Task: estimate the r²SCAN result for CaCdGe2N4 (space group I-4, tetragonal).
Answer: hydrogenic donor ionization energy E_D 19.5 meV, donor Bohr radius 30.1 Å and effective static dielectric constant seen by a point charge 12.3

Task: estimate the r²SCAN result for SrZn5 (space group P6/mmm, hexagonal).
Answer: magnetic moment per atom 0.00 μ_B/atom